1. RbCaZnF6 (space group Imma): r2SCAN Zn–F nearest-neighbor distance 1.87 Å, Ca–F nearest-neighbor distance 2.20 Å, Rb–F nearest-neighbor distance 2.75 Å